First-principles data

compound & symmetry & system & method & remark & result \\
\hline
amorphous In-Zn oxide (In:Zn = 1:3) & - & O atom (bonded to 2 In and 2 Zn; 3.79 Å from the defect) at an O vacancy holding one H (charge +1; as H on metal; the missing O was bonded to 1 In and 3 Zn; nearest metals Zn at 2.0 Å, Zn at 2.1 Å, In at 2.4 Å, Zn at 2.8 Å and Zn at 3.4 Å) & HSE06 on r²SCAN geometries & such values missed their lab check; a learned potential made the glass & electric quadrupole coupling constant C_Q of the O-17 nucleus 1.31 MHz \\
rutile TiO2 & P42/mnm & Os on Ti's site, net spin 0 μB at charge +4 and 1 μB at charge +3 & DD-r²SCAN & an unsure charge correction; depends on the cell's size; the host also self-traps holes; such values missed their lab check & vertical photoionisation energy for hole release from charge state +4 1.54 eV \\
the reaction N2H4* → 2 NH2* on Ru(10-15) precovered with 8.9 NH per nm² & - & 1.35 nm² cell & harmonic transition-state theory on RPBE//rev-vdW-DF2 & the layer rearranges into a higher form than its reference, and a lower one may exist & log10 k_fwd (s⁻¹) at 200 °C 3.0; log10 k_fwd (s⁻¹) at 300 °C 4.7; log10 k_fwd (s⁻¹) at 400 °C 6.0; log10 kb (s⁻¹ per site, unit coverages) at 300 °C -14.2 \\
amorphous In-Zn-O with In:Zn = 2:1 & - & O atom (bonded to 3 In and 1 Zn; 3.13 Å from the defect) at an O vacancy with one H 3.3 Å away (charge -1; as H on metal; the missing O was bonded to 3 In and 1 Zn; the metals nearest to the vacant site are In at 1.8 Å, In at 1.9 Å, In at 2.0 Å, In at 3.4 Å and In at 3.5 Å) & HSE06 on r²SCAN geometries & such values missed their lab check; a learned potential made the glass; metals trap two of the electrons, and in HSE06 such forms are almost never as stable as charge +1; the sign means little, as η is near 1 & electric quadrupole coupling constant C_Q of the O-17 nucleus -3.11 MHz \\
alpha-Al2O3 & R-3c & vacancy of O next to a vacancy of O, net spin 0 μB at charge +2 and 1 μB at charge +1 & DD-r²SCAN & such values missed their lab check & emission linewidth at 0 K for electron capture by the +2 charge state 0.69 eV; spectral width of the emission at T = 0 K (h⁺ capture, initial q = +1) 0.69 eV \\
twinned bicrystal of MnP-type NiSi with oxygen in the interstices of its (011) twin boundary & - & GB solute coverage = 1.51 atoms nm⁻² & r²SCAN + Landauer transport & this method missed its lab check on pure metals' clean boundaries; may not be converged & solute contribution to the specific grain boundary resistance 0.59 fΩ m²; specific resistance (resistance × area) 2.43 fΩ m²; R̄ 57.8 %; Landauer conductance per unit cross-sectional area 0.2376 ×10¹⁵ S/m² \\
elementary step SiH₃CH₃* → SiH₂CH₃* + H* on CoSi₂(111) (Si termination) with CH₃ pre-adsorbed at 5.4 per nm² & - & simulation cell of 1.12 nm² in the surface plane & RPBE//rev-vdW-DF2 & the surface itself rearranges; DFT didn't follow the whole path; it binds differently on the clean surface & ΔΔE_TS (covered − clean, each vs. gas phase) 0.31 eV \\
Li-P co-doped h-BN-like GaN (4.17% Li, 4.17% P of cation sites), constrained to be planar & - & unstressed, disorder represented by a single Ga₄₄Li₂P₂N₄₈ quasirandom cell & DFT-LDA & not checked against measurements & a lattice parameter 3.262 Å; c-axis lattice parameter 4.653 Å \\
adatom on Fe(110) & - & reaction Fe* + 2 HCl(g) + 2 CO(g) → FeCl2(CO)2(g) + H2(g) at the added Fe atom (originally bonded to 4 Fe), lateral cell area of 1.44 nm² & RPBE//r²SCAN+rVV10 & not checked against measurements & energy of the overall reaction per atom removed -1.58 eV \\
α-cristobalite SiO2(101) with 4.9 single silanols per nm² & - & band of the bend of OH bonded to Si (mixed with the Si-O stretch of OH bonded to Si; motion of the slab's own bonds; the lower in wavenumber of 2 such; 4 modes per cell) at the reacting site after the step O-MoOCl3* + H2O → O-MoOCl2(OH)* + HCl (earlier: MoOCl4 binds at O-H and loses Cl as HCl), 1.6 nm² cell & r²SCAN+rVV10 & not checked against measurements; the product may have lower forms & surface-normal component of the infrared intensity per cell 61 km/mol \\
OsSi & Pm3̄m & free-standing (100) nanofilm (thickness 1.03 nm), 7 atomic planes thick, silicon outermost on each side & PBEsol on rescaled r²SCAN geometries & functionals differ widely on its moments & density of states at the Fermi level 0.699 states/(eV atom) \\
polar orthorhombic Hf₀.₅Zr₀.₅O₂(111) thin film (space group Pca2_1) with iridium (111) top and bottom electrodes shorted together & - & 6 cation planes thick, ordered alloy, fcc Ir strained to fit the film, abrupt single-domain model, polarization counted from cubic fluorite, polarized from bottom to top, with one O vacancy just above cation plane 5 from the bottom (by its place in the cubic fluorite), on a site that is fourfold in the bulk, one per 45 Å², neutral cell, planes counted from the interface that the polarization points away from & r²SCAN+rVV10 & not checked against measurements & PDOS of cation plane 1 at the Fermi level 0.058 per eV per cation; PDOS of cation plane 2 at the Fermi level 0.0036 per eV per cation; PDOS of cation plane 3 at the Fermi level 0.00023 per eV per cation; PDOS of cation plane 4 at the Fermi level 0.00036 per eV per cation; PDOS of cation plane 5 at the Fermi level 0.0051 per eV per cation; PDOS of cation plane 6 at the Fermi level 0.093 per eV per cation \\
monoclinic HfO₂ & P2₁/c & complex of a substitutional La impurity at the Hf site and a H interstitial defect, charge -2, C1 symmetry, local vibrational mode: the 2nd highest of 3 & r2SCAN meta-GGA & - & harm. freq. 1245 1/cm; harmonic frequency calculated in the 96-atom host supercell with one k-point 1253 1/cm; harmonic frequency with the defect's H replaced by D 902 1/cm \\
interstitial F at the coincidence interface of IrAl(110) with O-terminated α-quartz SiO₂(0001) & - & 1 solute per 1.27 nm², 10:6 surface unit cell match, twist angle 0°, SiO₂ strain 1.4% and -0.6% & r2SCAN meta-GGA & this method missed its lab check; an idealized interface, with no sites tried inside the SiO2; the partner has distorted; the host has moments that may be an artifact; the conductor would break within itself first; the fracture surfaces are metastable; the bare oxygen-rich face may have a lower form & solute-induced change in the work of separation per solute atom in the Rice-Wang model, solute on the IrAl side after fracture (negative = embrittling) -1.58 eV; areal change in work of separation caused by the solute (negative if embrittling), solute on the IrAl fracture surface -0.20 J/m2 \\
amorphous indium gallium zinc oxide with an atomic ratio of In:Ga:Zn = 2:1:3 & - & O atom (bonded to 2 Ga and 1 Zn; 3.01 Å from the defect) at an O vacancy (charge +2; the missing O was bonded to 2 In and 2 Zn; nearest metals In at 2.3 Å, In at 2.6 Å, Zn at 2.7 Å, Zn at 3.0 Å and Zn at 3.1 Å) & r2SCAN meta-GGA & such values missed their lab check; a learned potential made the glass & electric quadrupole coupling constant C_Q of the O-17 nucleus 4.84 MHz; EFG tensor asymmetry 0.74 \\
aqueous-phase scission of the titanium–oxygen bond in Ti(OH)₃-OTi(OH)₃ (a molecular model for TiO₂) by HF & - & +1 explicit H₂O, etchant 1 mol/L, metal coordinates the incoming group first & ωB97M-V/SMD//B3LYP-D4 & this method missed its lab check; the metal has fewer neighbors than in many solids, so may react far more easily than its film; the metal may hold too few waters; ωB97M-V's barriers on metals are below measured ones; forms with a further bridge, which can be much lower, were left out & Gibbs energy of activation at 25 °C taken as the largest increase from the reactants or any preceding minimum 59.4 kJ mol⁻¹; log₁₀(k_TST/s⁻¹) per bond (25 °C, [etchant] = 1 M) 2.4 \\